Calculated properties

crystal, functional, result
"(10-11) grain boundary in Ru with S at interstitial site 1, in a 2-fold supercell", PET-MAD (a learned potential), GB segregation energy E_seg per defect 0.0515 eV; grain boundary energy (GBE) 0.43 J/m²; grain boundary expansion 0.518 Å
Σ19(116) grain boundary in Mo with S for its roomy atom and S for its tight atom, PET-MAD (a learned potential), GB segregation energy E_seg per defect -1.75 eV; grain boundary energy (GBE) 0.0388 J/m²; grain boundary expansion 1.13 Å
"Cu Σ11(113) GB + C_i (site 1, 2× supercell)", "LDA (Quantum ESPRESSO, on a learned potential's structure, mesh ang: 32)", GB segregation energy E_seg per defect -0.937 eV; grain boundary energy (GBE) -0.343 J/m²
Σ3 (110) twist grain boundary in Mo with C at interstitial site 2, "r2SCAN (our DFT code, on a learned potential's structure, coarse mesh)", GB segregation energy E_seg per defect -1.17 eV
"a (10-13) grain boundary in Ru with O in hole 1, in a 2-fold cell", PET-MAD (a learned potential), GB segregation energy E_seg per defect -0.842 eV; grain boundary expansion 0.210 Å
Ru (31-40) GB with interstitial C (site 2) and a host vacancy (tight site), PET-MAD (a learned potential), GB segregation energy E_seg per defect -0.905 eV; grain boundary energy (GBE) 1.72 J/m²; grain boundary expansion 0.466 Å